DFT results

GeBiSbTe4, neutral vacancy on the Ge sublattice (V(Ge)) in a sheet, 28-atom cell, from the pure elements | PBE | defect formation energy 1.6 eV
Zn4TeSe2S in P-42m, neutral S antisite on the Se site (S(Se)), 32-atom cell, from the pure elements | PBEsol | defect formation energy -0.2 eV
In5P2As3 in Cm, neutral As vacancy (site 2 of 3), 30-atom cell, from the pure elements | PBE | defect formation energy 2.3 eV
HfTiSSe3 in P3m1, neutral Ti self-interstitial (Ti(i)), 24-atom cell, from the pure elements | PBE+D3(BJ) | defect formation energy -1.9 eV
Hf5CN4 in Immm, neutral vacancy on the N sublattice (V(N)) (site 2 of 2), 30-atom cell, from the pure elements | PBEsol | defect formation energy 3.7 eV
ordered Ge0.5Si0.5O2 in P21/c, neutral Ge antisite on the Si site (Ge(Si)), 36-atom cell, from the pure elements | MACE-MPA-0 (machine-learned potential) | defect formation energy 3.1 eV
BaCdAlSi2 in P3m1, neutral vacancy on the Si sublattice (V(Si)) (next to 1 Al and 3 Cd), 30-atom cell, from the pure elements | PBE | defect formation energy -0.1 eV
TaNb5N6 in Pmm2, neutral vacancy on the N sublattice (V(N)) (site 3 of 4), 24-atom cell, from the pure elements | PBE | defect formation energy 4.5 eV
TaMoS2Se2 in P-6m2, neutral Se-on-Mo antisite, 24-atom cell, from the pure elements | PET-MAD-S 1.6 (machine-learned potential) (remark: doubtful: it includes the strain energy of another functional's geometry) | defect formation energy 5.4 eV
ScCuOTe in Pmm2, neutral Cu self-interstitial (Cu(i)), 32-atom cell, from the pure elements | PBE | defect formation energy 0.5 eV
Ba2HfNbO6 in P4/mmm, neutral O self-interstitial (O(i)), 30-atom cell, from the pure elements | SevenNet-l3i5 (machine-learned potential) | defect formation energy -1.3 eV
ordered Cd0.5Mg0.5Te in P3m1, neutral vacancy on the Mg sublattice (V(Mg)), 36-atom cell, from the pure elements | MACE-MPA-0+D3(BJ) (machine-learned potential) | defect formation energy 2.4 eV
wurtzite MgO in P63mc, neutral H interstitial, 36-atom cell, O-rich | PBE+D4 (remark: doubtful: it includes the strain energy of another functional's geometry) | defect formation energy 2.9 eV
ordered Sc0.5Al0.5N in R-3m, neutral vacancy on the N sublattice (V(N)) (next to 6 Sc), 32-atom cell, from the pure elements | r2SCAN | defect formation energy 4.7 eV
hexagonal GaN, neutral vacancy on the Ga sublattice (V(Ga)), 36-atom cell, N-rich | PBE (remark: doubtful: it includes the strain energy of another functional's geometry) | defect formation energy 6.7 eV
Ge3C in R3m, neutral Ge-on-C antisite, 28-atom cell, Ge-rich | r2SCAN | defect formation energy 0.3 eV
KScSTe in R3m, neutral Sc self-interstitial (Sc(i)), 28-atom cell, from the pure elements | PET-OMat-S (machine-learned potential) | defect formation energy 2.0 eV
InAlAsSb in Pmm2, neutral Al vacancy, 32-atom cell, from the pure elements | PBE (remark: doubtful) | defect formation energy 2.3 eV
LaYO3 in P3m1, neutral Y vacancy, 30-atom cell, from the pure elements | PBEsol | defect formation energy 13.3 eV
WMo2C3 in P-6m2, neutral N interstitial (N(i)), 24-atom cell, from the pure elements | r2SCAN | defect formation energy 3.8 eV
HfTiSi3Ge in Cm, neutral vacancy on the Ge sublattice (V(Ge)) (next to 4 Hf, 2 Si and 2 Ti), 24-atom cell, from the pure elements | PBEsol | defect formation energy 1.1 eV
Al4SnO8 in C2/m, neutral vacancy on the O sublattice (V(O)) (next to 3 Al), 26-atom cell, from the pure elements | PBEsol | defect formation energy 6.3 eV
Cu2O in P42/nnm, neutral O vacancy, under +0.8% of biaxial strain in the (001) plane, 24-atom cell, Cu-rich | LDA (remark: doubtful: it includes the strain energy of another functional's geometry) | defect formation energy 1.3 eV
Pb6SnSe7 in I4/mmm, neutral Pb self-interstitial (Pb(i)), 28-atom cell, from the pure elements | r2SCAN (remark: doubtful: it includes the strain energy of another functional's geometry) | defect formation energy 2.3 eV
Pb3Sn2S4Se in Cm, neutral vacancy on the Pb sublattice (V(Pb)) (site 3 of 3), 30-atom cell, from the pure elements | PET-MAD-S 1.6 (machine-learned potential) | defect formation energy 1.2 eV
In2Ga4SeS5, neutral vacancy on the Ga sublattice (V(Ga)) (site 3 of 4) in a sheet, 36-atom cell, from the pure elements | PBE | defect formation energy 2.8 eV
L12 PdAu3, neutral C interstitial (C(i)), 32-atom cell, Pd-rich | r2SCAN (remark: doubtful: it includes the strain energy of another functional's geometry) | defect formation energy 2.8 eV
WMo3S3Te5 in Cm, neutral vacancy on the Mo sublattice (V(Mo)) (site 3 of 3), 24-atom cell, from the pure elements | MACE-MPA-0 (machine-learned potential) (remark: doubtful: it includes the strain energy of another functional's geometry) | defect formation energy 3.9 eV
ordered Hf0.75Zr0.25O2 in I-42m, neutral vacancy on the Hf sublattice (V(Hf)) (site 2 of 2), 24-atom cell, from the pure elements | LDA (remark: doubtful: it includes the strain energy of another functional's geometry) | defect formation energy 17.5 eV
Hf3ZrTi2N6 in P-1, neutral vacancy on the Ti sublattice (V(Ti)), 24-atom cell, from the pure elements | PET-OMAD-S (machine-learned potential) | defect formation energy 3.1 eV
PtAu in R-3m, neutral Au self-interstitial (Au(i)), 32-atom cell, Au-rich | r2SCAN (remark: doubtful: two programs disagree under PBEsol) | defect formation energy 5.4 eV
Ca2AsCl in P3m1, neutral vacancy on the Ca sublattice (V(Ca)) (4-fold site), under +1.5% of biaxial strain in the (0001) plane (on the ordered crystal's own axes), 36-atom cell, from the pure elements | PBEsol (remark: doubtful) | defect formation energy 4.6 eV